Al3Ni5 (Cmmm, orthorhombic), off-center N on Ni's site, the 4h Ni site, with the a axis shorter than b by r2SCAN + defect scattering theory (remark: not checked against measurements) → isotropic average of the dilute-limit defect resistivity per at.% 37.0 μΩ cm per at.%, Δρ0,a/c in the dilute limit 28.8 μΩ cm per at.%, specific residual resistivity along the b axis (dilute limit) 52.3 μΩ cm per at.%, dilute-limit defect resistivity per at.% for current along c 29.8 μΩ cm per at.%